Relaxed structures from a DFT study of an O vacancy near the interface of amorphous SiO2 on β-Ga2O3(-201)

They can include metastable forms and reference structures, such as a clean host or a free molecule. Learned potentials proposed many of the starting structures, and made any amorphous part.

A periodic cell (Ga60O155Si33, charge +1, net moment 1 μB), relaxed in r2SCAN:
248
Lattice="10.5862 0 0 0.3246 10.5813 0 0 0 27.0751" pbc="T T T"
Ga 4.165 6.92 0.278
Ga 10.358 2.96 0.612
Ga 1.836 4.835 0.628
O 9.986 1.15 0.816
O 3.592 5.234 0.79
O 5.898 7.213 0.877
O 8.116 9.361 0.875
O 1.538 3.084 1.033
O 2.212 0.311 1.055
O 9.054 6.597 1.06
O 0.309 8.92 1.171
Ga 8.334 0.488 1.275
O 7.051 1.712 1.415
O 4.226 2.445 1.443
O 6.373 4.527 1.445
O 3.116 8.074 1.355
Ga 6.441 8.857 1.371
O 5.253 10.183 1.478
O 9.157 3.899 1.561
O 0.912 6.027 1.659
Ga 0.427 0.086 2.179
Ga 4.631 4.164 2.185
Ga 9.143 8.346 2.15
Ga 6.653 6.149 2.327
Ga 5.397 1.28 2.35
Ga 2.581 2.176 2.351
Ga 7.521 3.336 2.352
Ga 1.584 7.585 2.396
Ga 3.642 9.668 2.354
Ga 9.798 5.469 2.539
O 9.502 10.236 2.945
O 7.289 7.993 2.976
O 0.929 1.561 3.253
O 1.777 9.365 3.295
O 3.582 0.791 3.407
O 3.069 3.74 3.359
O 8.033 5.299 3.432
O 5.148 5.725 3.372
O 10.133 7.338 3.406
O 5.872 2.912 3.461
O 6.497 0.103 3.596
O 8.655 2.283 3.625
O 4.647 8.583 3.622
O 0.244 4.389 3.706
O 2.41 6.582 3.759
Ga 8.123 0.649 4.238
Ga 10.355 2.688 4.192
Ga 1.943 4.865 4.233
Ga 4.13 6.932 4.258
Ga 6.299 9.063 4.272
Ga 1.601 9.452 5.222
Ga 3.469 0.966 5.274
Ga 5.648 3.11 5.275
Ga 7.831 5.249 5.294
Ga 9.989 7.357 5.29
O 5.16 1.416 5.837
O 7.351 3.566 5.842
O 1.093 7.795 5.825
O 3.284 9.861 5.8
O 0.072 0.07 5.946
O 9.53 5.672 5.854
O 8.765 8.563 5.945
O 2.305 2.168 6.043
O 6.631 6.448 5.994
O 7.943 0.744 6.066
O 10.157 2.831 6.053
O 4.482 4.284 6.063
O 1.739 4.945 6.084
O 3.905 7.063 6.092
O 6.067 9.194 6.078
Ga 6.126 0.39 7.142
Ga 0.746 1.585 7.073
Ga 8.348 2.493 7.088
Ga 2.942 3.691 7.115
Ga 10.562 4.57 7.095
Ga 5.098 5.818 7.1
Ga 2.132 6.691 7.082
Ga 7.242 7.95 7.104
Ga 4.277 8.826 7.115
Ga 9.434 10.063 7.058
O 9.543 1.236 8.078
O 1.15 3.331 8.14
O 9.001 3.983 8.148
O 3.319 5.436 8.11
O 0.58 6.108 8.106
O 5.49 7.568 8.085
O 2.724 8.23 8.09
O 7.655 9.699 8.076
O 4.887 10.38 8.104
O 6.814 1.909 8.163
O 10.463 8.961 8.223
O 1.745 0.495 8.285
O 6.15 4.736 8.293
O 8.303 6.834 8.259
O 3.967 2.624 8.354
Ga 9.984 7.295 8.839
Ga 7.819 5.175 8.908
Ga 1.555 9.409 8.868
Ga 3.409 0.967 8.977
Ga 5.631 3.095 8.977
Ga 9.366 1.345 9.934
Ga 0.975 3.432 10.03
Ga 3.145 5.538 9.975
Ga 5.288 7.677 9.959
Ga 7.444 9.831 9.961
O 7.017 8.094 10.386
O 9.177 10.244 10.389
O 4.844 5.969 10.454
O 0.44 1.772 10.559
O 2.656 3.884 10.598
O 2.034 6.785 10.741
O 9.838 7.316 10.684
O 4.195 8.928 10.667
O 1.329 9.43 10.694
O 5.983 0.385 10.806
O 3.157 1.152 10.782
O 5.623 3.258 10.826
O 7.684 5.213 10.771
O 10.377 4.583 10.915
O 8.326 2.298 11.251
Ga 7.982 7.042 11.612
Ga 10.231 9.172 11.618
Ga 0.518 6.183 11.691
Ga 2.711 8.373 11.742
Ga 5.725 4.93 11.827
Ga 1.496 0.705 11.904
Ga 6.423 1.86 11.985
Ga 3.541 2.819 12.028
Ga 8.785 4.143 11.972
Ga 4.672 10.462 11.953
O 8.648 8.654 12.466
O 10.386 0.174 12.64
O 6.364 6.488 12.621
O 2.947 10.008 12.686
O 4.757 1.597 12.784
O 0.69 7.853 12.837
Ga 9.123 1.41 12.932
O 1.923 2.315 12.92
O 4.181 4.441 12.857
O 8.951 5.939 12.948
O 1.427 5.158 13.017
O 3.649 7.283 12.995
O 6.938 3.676 13.166
O 5.696 9.376 13.18
O 7.476 0.745 13.325
O 9.678 3.108 13.341
Ga 7.474 9.512 13.546
Ga 0.837 3.542 13.74
Ga 3.084 5.707 13.653
Ga 5.378 7.64 13.735
Si 8.375 6.552 14.425
O 7.353 7.839 14.532
Si 0.523 7.865 14.472
Si 6.926 3.848 14.829
O 9.742 7.199 15.047
O 0.808 9.364 14.963
O 1.632 6.845 15.079
O 7.744 5.233 15.159
O 4.749 7.201 15.393
O 7.582 2.521 15.512
O 5.438 3.961 15.507
O 0.697 4.178 15.451
O 9.165 0.35 15.62
O 3.088 5.141 15.707
Si 1.443 5.484 15.983
Si 0.409 10.435 16.097
O 1.046 1.162 16.237
Si 8.014 1.236 16.389
O 3.173 2.754 16.416
Si 4.124 4.055 16.431
Si 4.733 7.964 16.779
O 6.765 0.316 16.882
O 3.752 9.282 16.875
O 6.254 8.44 17.143
Si 2.02 1.991 17.262
O 0.822 5.925 17.384
O 0.466 9.595 17.467
O 8.815 1.71 17.701
O 4.432 4.498 17.967
O 4.146 7.053 18.01
Si 6.631 9.759 17.985
O 2.877 1.006 18.184
O 1.195 2.941 18.295
O 7.937 4.103 18.276
Si 3.685 10.073 18.302
Si 10.655 6.242 18.79
O 9.028 6.362 18.8
O 5.248 10.117 18.808
Si 8.344 2.67 18.893
Si 4.749 5.835 18.872
O 6.346 6.093 18.958
Si 0.881 9.209 18.982
O 7.863 9.462 19.003
Si 7.776 5.415 19.217
O 2.481 9.44 19.23
O 0.638 7.649 19.3
O 6.99 2.072 19.566
Si 0.54 3.409 19.713
O 0.474 5.025 19.762
O 9.629 2.793 19.867
O 10.37 10.065 19.852
Si 8.832 9.699 20.284
O 4.105 5.784 20.367
O 7.78 4.916 20.765
O 1.369 2.972 21.012
Si 6.749 1.457 21.053
O 7.842 0.28 21.183
O 5.224 0.926 21.238
O 8.988 8.417 21.268
Si 4.202 5.505 21.986
O 7.156 2.626 22.091
Si 7.111 4.243 22.089
O 5.544 4.627 22.206
Si 1.741 9.911 22.25
Si 4.117 0.792 22.427
Si 2.099 3.24 22.427
O 3.416 10.076 22.358
O 3.241 2.124 22.51
O 2.86 4.683 22.453
O 0.747 8.604 22.633
Si 9.688 8.443 22.74
O 4.374 6.843 22.913
O 0.865 0.406 23.32
O 7.997 4.74 23.338
O 9.212 7.098 23.495
O 9.04 9.722 23.521
O 1.019 2.976 23.66
O 5.031 0.833 23.761
Si 8.108 6.115 24.175
O 6.619 6.694 24.288
Si 5.125 7.319 24.302
Si 0.568 1.565 24.373
O 5.466 8.912 24.388
O 9.54 1.376 24.786
Si 8.924 10.561 24.882
Si 5.64 10.399 24.956
O 6.972 0.088 25.335
O 4.201 6.938 25.556
O 1.562 1.351 25.683
O 8.623 5.805 25.67
O 3.992 0.04 25.999
O 9.764 9.694 25.982
O 1.859 9.389 26.103
O 10.805 7.277 26.209
Si 2.409 0.162 26.457
Si 0.41 8.837 26.573
O 0.164 4.697 26.672
Si 9.8 6.085 26.714

A periodic cell (Ga60O155Si33, charge +1, net moment 1 μB), relaxed in r2SCAN:
248
Lattice="10.5862 0 0 0.3246 10.5813 0 0 0 27.0751" pbc="T T T"
Ga 4.056 6.834 0.284
Ga 7.932 0.621 0.372
Ga 10.183 2.958 0.593
Ga 1.687 4.816 0.617
O 9.709 1.171 0.747
O 3.441 5.188 0.841
O 8.022 9.411 0.836
O 5.779 7.205 0.854
O 1.372 3.066 0.983
O 1.978 0.385 1.05
O 8.931 6.642 1.066
O 10.777 8.953 1.15
O 2.987 8.033 1.314
Ga 6.341 8.87 1.277
O 6.88 1.693 1.365
O 4.075 2.422 1.417
O 6.25 4.52 1.431
O 5.086 10.148 1.419
O 9.012 3.926 1.547
O 0.774 6.032 1.617
Ga 0.121 0.116 2.168
Ga 4.51 4.123 2.187
Ga 9.012 8.468 2.198
Ga 5.257 1.245 2.291
Ga 2.42 2.136 2.303
Ga 7.391 3.278 2.284
Ga 6.542 6.147 2.306
Ga 3.486 9.639 2.33
Ga 1.445 7.579 2.388
Ga 9.657 5.505 2.524
O 7.165 8.028 2.927
O 0.747 1.567 3.204
O 9.496 10.087 3.163
O 2.928 3.691 3.344
O 1.685 9.354 3.257
O 3.441 0.768 3.372
O 5.737 2.903 3.419
O 7.922 5.357 3.427
O 5.037 5.712 3.356
O 10.039 7.334 3.377
O 6.331 0.119 3.567
O 8.5 2.298 3.604
O 4.506 8.574 3.606
O 10.694 4.404 3.682
O 2.287 6.558 3.736
Ga 8.006 0.617 4.111
Ga 10.199 2.703 4.147
Ga 1.82 4.839 4.199
Ga 4.007 6.916 4.223
Ga 6.161 9.07 4.216
Ga 3.395 0.96 5.23
Ga 5.577 3.102 5.231
Ga 9.927 7.351 5.25
Ga 1.529 9.451 5.162
Ga 7.761 5.251 5.27
O 5.076 1.421 5.819
O 7.268 3.573 5.824
O 1.022 7.803 5.811
O 3.203 9.865 5.792
O 9.457 5.676 5.852
O 0.039 0.063 5.955
O 7.872 0.732 5.997
O 2.246 2.163 6.025
O 10.082 2.83 6.022
O 4.423 4.28 6.042
O 6.569 6.441 5.994
O 8.711 8.535 5.954
O 6.001 9.187 6.041
O 1.666 4.938 6.061
O 3.833 7.061 6.066
Ga 0.692 1.579 7.029
Ga 8.288 2.478 7.027
Ga 2.071 6.696 7.04
Ga 9.377 10.063 6.988
Ga 6.08 0.383 7.083
Ga 2.884 3.686 7.072
Ga 10.499 4.567 7.068
Ga 5.041 5.814 7.062
Ga 7.188 7.949 7.069
Ga 4.217 8.83 7.077
O 9.489 1.239 8.042
O 6.762 1.899 8.13
O 1.096 3.329 8.114
O 8.941 3.967 8.119
O 3.265 5.441 8.075
O 0.534 6.106 8.092
O 5.436 7.574 8.055
O 2.673 8.223 8.082
O 7.607 9.704 8.051
O 4.843 10.379 8.077
O 10.396 8.983 8.214
O 1.686 0.518 8.292
O 3.909 2.637 8.341
O 6.084 4.746 8.296
O 8.24 6.84 8.266
Ga 9.933 7.305 8.788
Ga 1.498 9.419 8.818
Ga 3.369 0.967 8.936
Ga 5.587 3.085 8.938
Ga 7.771 5.164 8.87
Ga 9.357 1.355 9.883
Ga 3.117 5.551 9.919
Ga 5.27 7.702 9.912
Ga 7.446 9.843 9.927
Ga 0.958 3.435 9.993
O 4.805 6.004 10.447
O 6.994 8.114 10.378
O 9.171 10.272 10.401
O 0.412 1.786 10.573
O 2.632 3.905 10.579
O 4.2 8.964 10.639
O 9.835 7.339 10.653
O 1.319 9.433 10.666
O 6.009 0.387 10.825
O 3.167 1.173 10.756
O 5.591 3.254 10.81
O 10.333 4.59 10.834
O 7.654 5.202 10.751
O 2.034 6.768 10.788
O 8.326 2.297 11.243
Ga 0.443 6.192 11.64
Ga 7.984 7.052 11.569
Ga 10.246 9.194 11.614
Ga 2.699 8.427 11.685
Ga 5.739 4.944 11.753
Ga 1.514 0.731 11.889
Ga 8.796 4.138 11.936
Ga 4.698 10.47 11.934
Ga 6.445 1.867 11.989
Ga 3.573 2.812 11.96
O 8.669 8.651 12.424
O 6.396 6.473 12.591
O 10.429 0.16 12.68
O 2.965 10.035 12.664
O 4.778 1.605 12.778
O 4.178 4.463 12.82
Ga 9.161 1.416 12.873
O 1.965 2.323 12.898
O 1.336 5.137 12.935
O 9.008 5.951 12.889
O 3.668 7.359 12.935
O 0.753 7.89 12.897
O 6.983 3.654 13.162
O 5.735 9.377 13.178
O 9.717 3.112 13.318
Ga 2.996 5.764 13.32
O 7.539 0.739 13.366
Ga 7.519 9.505 13.525
Ga 5.405 7.628 13.646
Ga 0.875 3.521 13.74
Si 8.486 6.545 14.394
Si 0.674 7.769 14.531
O 7.479 7.832 14.505
Si 7.038 3.835 14.819
O 1.815 6.665 14.998
O 7.858 5.221 15.124
O 9.877 7.099 15.051
O 4.899 7.132 15.313
O 0.986 9.149 15.316
O 7.787 2.531 15.494
O 0.936 4.093 15.474
O 5.583 3.926 15.56
O 9.438 0.322 15.775
Si 1.642 5.402 16.066
O 3.232 5.102 16.192
O 1.338 1.051 16.287
Si 0.64 10.364 16.32
Si 8.239 1.26 16.369
O 3.505 2.618 16.603
Si 4.346 4.002 16.599
Si 4.979 7.901 16.678
O 6.984 0.288 16.768
O 4.104 9.296 16.784
O 6.518 8.365 17.057
Si 2.267 1.887 17.336
O 0.866 5.989 17.358
O 8.898 1.744 17.753
Si 6.848 9.73 17.813
O 4.437 7.001 17.916
O 0.694 9.798 17.871
O 4.852 4.415 18.105
O 2.991 0.84 18.328
O 1.385 2.869 18.29
Si 4.007 9.983 18.258
O 8.096 4.165 18.356
O 5.57 10.121 18.749
Si 0.264 6.255 18.836
Si 8.48 2.715 18.943
Si 4.99 5.846 18.88
O 8.084 9.442 18.908
O 9.225 6.408 18.959
O 6.561 6.199 19.14
Si 1.406 9.145 19.193
O 3.024 9.06 19.154
Si 7.971 5.454 19.33
O 0.853 7.644 19.406
O 7.131 2.107 19.632
Si 0.728 3.357 19.693
O 0.688 4.977 19.733
O 9.798 2.777 19.882
O 4.177 5.888 20.283
Si 8.345 9.581 20.441
O 1.053 10.059 20.514
O 7.983 4.892 20.858
O 1.578 2.857 20.958
Si 6.625 1.603 21.081
O 5.065 1.211 21.173
O 9.169 8.537 21.248
O 7.42 0.168 21.268
Si 4.245 5.507 21.866
O 5.58 4.603 22.02
O 3.261 10.211 22.038
Si 7.156 4.291 22.125
Si 1.619 10.049 22.059
O 7.206 2.656 22.156
O 2.905 4.703 22.286
Si 4.042 0.813 22.398
Si 2.187 3.271 22.401
O 0.776 8.764 22.716
O 3.281 2.163 22.796
Si 9.738 8.598 22.84
O 4.36 6.761 22.865
O 0.813 0.701 22.957
O 7.837 4.926 23.425
O 9.147 7.258 23.486
O 9.036 9.92 23.461
O 5.012 0.459 23.636
O 1.061 3.186 23.585
Si 0.618 1.738 24.189
Si 7.989 6.335 24.211
O 6.56 7.079 24.242
Si 4.923 7.22 24.331
O 4.58 8.789 24.457
O 9.636 1.612 24.557
Si 8.832 0.214 24.837
Si 5.146 10.191 25.023
O 7.524 0.629 25.65
O 1.402 1.377 25.567
O 4.212 6.506 25.569
O 8.49 5.998 25.685
O 9.971 9.764 25.791
O 3.691 0.299 25.965
O 1.867 9.36 26.136
O 10.746 7.279 26.215
Si 2.17 0.249 26.48
O 10.58 4.712 26.643
Si 0.409 8.824 26.581
Si 9.693 6.133 26.746

A periodic cell (Ga60O155Si33), relaxed in r2SCAN:
248
Lattice="10.5862 0 0 0.3246 10.5813 0 0 0 27.0751" pbc="T T T"
Ga 4.146 6.922 0.269
Ga 10.351 2.953 0.566
Ga 1.831 4.83 0.612
O 9.982 1.143 0.802
O 3.589 5.229 0.78
O 5.885 7.203 0.862
O 8.11 9.348 0.859
O 2.207 0.309 1.037
O 1.529 3.079 1.016
O 9.05 6.588 1.058
Ga 8.327 0.479 1.24
O 0.304 8.906 1.158
Ga 6.433 8.849 1.347
O 7.048 1.706 1.411
O 4.223 2.442 1.434
O 6.372 4.521 1.438
O 3.109 8.067 1.359
O 5.249 10.177 1.472
O 9.163 3.885 1.554
O 0.913 6.014 1.657
Ga 9.14 8.342 2.139
Ga 0.419 0.085 2.16
Ga 4.627 4.161 2.175
Ga 5.393 1.276 2.342
Ga 2.572 2.172 2.331
Ga 7.524 3.33 2.342
Ga 6.649 6.146 2.317
Ga 3.633 9.667 2.34
Ga 1.57 7.582 2.389
Ga 9.798 5.458 2.526
O 9.493 10.232 2.929
O 7.279 7.989 2.963
O 0.925 1.556 3.245
O 3.063 3.736 3.349
O 1.769 9.365 3.287
O 3.577 0.791 3.397
O 8.031 5.295 3.425
O 5.143 5.724 3.364
O 10.132 7.335 3.399
O 5.866 2.912 3.454
O 6.484 0.106 3.598
O 8.645 2.285 3.631
O 4.635 8.588 3.623
O 0.235 4.389 3.712
O 2.4 6.582 3.76
Ga 8.12 0.641 4.226
Ga 10.351 2.681 4.182
Ga 1.939 4.861 4.224
Ga 4.123 6.932 4.248
Ga 6.293 9.059 4.261
Ga 1.599 9.453 5.209
Ga 3.466 0.967 5.261
Ga 5.647 3.108 5.266
Ga 7.832 5.246 5.284
Ga 9.991 7.355 5.28
O 5.155 1.419 5.839
O 7.347 3.567 5.846
O 1.091 7.798 5.828
O 3.279 9.864 5.802
O 9.527 5.674 5.858
O 0.075 0.068 5.95
O 2.307 2.167 6.044
O 6.635 6.444 5.996
O 8.769 8.559 5.95
O 7.941 0.742 6.063
O 10.157 2.83 6.052
O 4.484 4.283 6.063
O 1.74 4.944 6.081
O 3.906 7.063 6.087
O 6.066 9.193 6.075
Ga 6.128 0.389 7.134
Ga 0.748 1.583 7.068
Ga 8.35 2.491 7.082
Ga 2.944 3.69 7.11
Ga 10.563 4.568 7.09
Ga 5.101 5.817 7.093
Ga 2.134 6.691 7.076
Ga 7.244 7.949 7.098
Ga 4.279 8.827 7.107
Ga 9.436 10.062 7.052
O 9.545 1.236 8.078
O 1.153 3.332 8.141
O 3.321 5.437 8.108
O 0.584 6.106 8.107
O 5.492 7.569 8.083
O 2.728 8.228 8.092
O 7.657 9.699 8.076
O 4.89 10.379 8.107
O 6.816 1.906 8.165
O 9.004 3.98 8.151
O 10.462 8.963 8.229
O 1.745 0.498 8.291
O 6.148 4.738 8.299
O 8.302 6.836 8.266
O 3.966 2.627 8.359
Ga 9.987 7.294 8.836
Ga 7.821 5.173 8.905
Ga 1.558 9.409 8.865
Ga 3.412 0.967 8.975
Ga 5.634 3.094 8.976
Ga 9.369 1.351 9.932
Ga 0.98 3.435 10.027
Ga 3.147 5.542 9.971
Ga 5.292 7.681 9.953
Ga 7.447 9.837 9.957
O 7.019 8.101 10.391
O 9.179 10.251 10.395
O 4.845 5.975 10.457
O 0.442 1.778 10.565
O 2.659 3.889 10.602
O 2.039 6.788 10.743
O 9.844 7.318 10.686
O 4.202 8.931 10.67
O 1.335 9.433 10.694
O 5.99 0.389 10.813
O 3.162 1.157 10.784
O 5.626 3.261 10.829
O 7.69 5.214 10.772
O 10.384 4.586 10.92
O 8.332 2.302 11.258
Ga 7.99 7.044 11.609
Ga 10.237 9.176 11.617
Ga 0.525 6.186 11.696
Ga 2.716 8.378 11.741
Ga 5.728 4.934 11.825
Ga 1.502 0.711 11.906
Ga 6.43 1.865 11.991
Ga 3.546 2.826 12.031
Ga 8.792 4.145 11.973
Ga 4.679 10.467 11.952
O 8.656 8.655 12.466
O 10.395 0.176 12.643
O 6.372 6.489 12.617
O 2.954 10.013 12.687
O 4.762 1.602 12.788
O 0.697 7.859 12.842
Ga 9.132 1.413 12.938
O 1.929 2.321 12.927
O 4.186 4.448 12.862
O 8.959 5.94 12.948
O 1.435 5.163 13.022
O 3.654 7.288 12.993
O 6.943 3.675 13.171
O 5.705 9.38 13.182
O 7.485 0.747 13.33
O 9.687 3.112 13.347
Ga 7.484 9.514 13.549
Ga 3.09 5.716 13.666
Ga 5.386 7.641 13.725
Ga 0.845 3.55 13.752
Si 8.386 6.551 14.426
O 7.365 7.839 14.528
Si 0.532 7.872 14.479
Si 6.934 3.847 14.835
O 9.753 7.196 15.049
O 0.813 9.366 14.977
O 1.643 6.851 15.081
O 7.753 5.233 15.16
O 4.771 7.182 15.38
O 7.591 2.519 15.513
O 5.447 3.964 15.514
O 0.701 4.196 15.46
O 9.186 0.351 15.639
O 3.095 5.149 15.716
Si 1.451 5.498 15.999
Si 0.428 10.43 16.129
O 1.059 1.168 16.237
Si 8.033 1.238 16.4
O 3.179 2.766 16.417
Si 4.133 4.064 16.439
Si 4.761 7.964 16.758
O 3.801 9.296 16.826
O 6.79 0.309 16.883
O 6.284 8.43 17.121
Si 2.032 1.992 17.266
O 0.834 5.951 17.397
O 0.513 9.597 17.495
O 8.826 1.731 17.706
O 4.444 4.51 17.971
O 4.167 7.063 17.991
Si 6.652 9.744 17.979
O 2.902 1.005 18.169
O 1.207 2.941 18.298
O 7.934 4.111 18.288
Si 3.712 10.068 18.266
Si 10.671 6.262 18.814
O 9.04 6.361 18.816
O 5.267 10.111 18.785
Si 8.348 2.678 18.906
Si 4.756 5.852 18.875
O 6.354 6.105 18.972
Si 0.909 9.233 19.044
O 7.855 9.43 19.013
Si 7.784 5.422 19.234
O 2.531 9.402 19.17
O 0.639 7.666 19.334
O 6.992 2.073 19.565
Si 0.555 3.412 19.72
O 0.497 5.029 19.764
O 10.325 10.102 19.803
O 9.637 2.811 19.872
Si 8.825 9.694 20.293
O 4.095 5.807 20.359
O 7.782 4.919 20.779
O 1.394 2.968 21.006
Si 6.726 1.452 21.051
O 7.812 0.272 21.18
O 5.201 0.936 21.234
O 9.004 8.423 21.282
Si 4.184 5.521 21.981
O 7.137 2.626 22.084
Si 7.091 4.239 22.091
O 5.528 4.639 22.187
Si 1.711 9.859 22.154
Si 2.107 3.237 22.434
O 2.845 4.698 22.445
O 3.427 10.088 22.435
Si 4.109 0.788 22.451
O 3.275 2.154 22.542
Si 9.657 8.441 22.784
O 0.694 8.578 22.794
O 4.36 6.857 22.908
O 0.835 0.415 23.23
O 7.959 4.722 23.357
O 9.109 7.102 23.51
O 8.948 9.718 23.53
O 1.015 2.976 23.652
O 5.074 0.839 23.761
Si 8.05 6.095 24.199
Si 0.563 1.533 24.317
O 6.548 6.629 24.348
Si 5.089 7.328 24.311
O 5.498 8.904 24.407
O 9.533 1.371 24.769
Si 8.907 10.567 24.882
Si 5.648 10.403 24.959
O 6.967 0.104 25.381
O 4.132 6.973 25.55
O 1.551 1.32 25.643
O 8.594 5.779 25.685
O 3.989 0.035 25.989
O 9.765 9.697 25.972
O 1.863 9.364 26.104
O 10.782 7.269 26.194
Si 2.402 0.149 26.431
Si 0.404 8.828 26.554
O 0.159 4.697 26.657
Si 9.785 6.078 26.703
